[r2SCAN meta-GGA] PdAgAu (space group I4mm): maximum ρλ over the transport axes = 12.6 ×10⁻¹⁶ Ω m²
[r2SCAN meta-GGA] Sc₂Ir₂Ga₃Ge (space group Cm): maximum ρλ over the transport axes = 19.4 ×10⁻¹⁶ Ω m²
[r2SCAN meta-GGA] Sr₂CuGe (space group P2₁/m): maximum ρλ over the transport axes = 105 ×10⁻¹⁶ Ω m², degree of spin polarization of the current = -27 %
[r2SCAN meta-GGA] CuAu₄ (space group C2/m): maximum ρλ over the transport axes = 10.0 ×10⁻¹⁶ Ω m²
[r2SCAN meta-GGA] Hf₅Co₄Ru (space group P4/mmm): maximum ρλ over the transport axes = 23.0 ×10⁻¹⁶ Ω m², degree of spin polarization of the current = 51 %
[r2SCAN meta-GGA] Ba₂Ag₇Zn₂ (space group C2/m): maximum ρλ over the transport axes = 52.8 ×10⁻¹⁶ Ω m²
[r2SCAN meta-GGA] LiSmCu₂P₂ (space group P3̄m1): maximum ρλ over the transport axes = 80.3 ×10⁻¹⁶ Ω m²
[r2SCAN meta-GGA] CrPdPt6 (space group P4/mmm): maximum ρλ over the transport axes = 9.12 ×10⁻¹⁶ Ω m²